First-principles data

crystal, space group, system, theory, result
AgSbTeO6, Imma, (011) surface, r2SCAN meta-GGA, specific surface energy 1.06 J/m²
monoclinic Ba₂SnMo₂N₄, "P2₁, No. 4", -, r2SCAN meta-GGA, net magnetic moment μ 0.00 μB/atom
tetragonal CrNi₂Ga₂, "P4/nmm, No. 129", -, r2SCAN meta-GGA, atomic volume 12.2 Å3/atom
orthorhombic YTiGe, "Pnma, No. 62", -, DFT (PBEsol), bulk elastic modulus 96 GPa